Calculated properties

Q: What does r2SCANh give for rock-salt SrS?
A: The calculated direct band gap is 3.936 eV.
Experimentally, it has a smallest direct gap of 4.83 eV (NaCl type, single crystal, 2 K, direct gap at X point).

Q: What does DFT-PBEsol give for SrGaGeH [No. 156] (+1.5% biaxial strain in the (0001) plane, other dimensions held) (remark: doubtful: the gap is so narrow that the bands may be crossed or inverted)?
A: The calculated direct band gap is 0.128 eV.

Q: What does PBE+D3 give for 2H-SnS2 [No. 164] (-0.8% biaxial strain in the (0001) plane)?
A: The calculated direct band gap is 1.720 eV.
When unstrained SnS2 (CdI2 type, P-3m1) is measured, the smallest direct gap is 2.88 eV (single crystal, forbidden direct transitions, optical absorption).

Task: estimate the GW (G0W0@PBEsol) result for LiF [No. 225] (at 1.5 GPa).
Answer: calculated direct band gap 13.67 eV
Experiment gives LiF (rock salt, Fm-3m) at ambient pressure a band gap of 13.7 eV (mostly low-temperature values).

Task: estimate the DFT-HSE06 result for ScInN2 [No. 160] (at 10 GPa).
Answer: calculated direct band gap 2.634 eV

Task: estimate the PBE0@PBE result for antifluorite Na2Te (-2.4% biaxial strain in the (001) plane, other dimensions held).
Answer: calculated direct band gap 3.664 eV

Task: estimate the DFT-PBEsol result for antifluorite Na2Se [No. 225] (-0.5% biaxial strain in the (111) plane).
Answer: calculated direct band gap 2.020 eV

Task: estimate the DFT-r2SCAN result for rock-salt ScN [No. 225].
Answer: calculated direct band gap 1.311 eV
As measured, it has a smallest direct gap of 2.1 eV (rock-salt).

Task: estimate the DFT-HSE06 result for ScAlN2 [No. 156].
Answer: calculated direct band gap 4.573 eV

Q: What does PBE0 give for rock-salt CaTe [Fm-3m]?
A: The calculated direct band gap is 4.181 eV.

Task: estimate the PBE0 result for Al3As2Sb [No. 119].
Answer: calculated direct band gap 2.480 eV

Q: What does DFT-PBE give for zinc-blende CdSe (at 4.5 GPa)?
A: The calculated direct band gap is 0.656 eV.
When CdSe (sphalerite, F-43m) at ambient pressure is measured, the band gap is 1.7 eV (300 K, direct).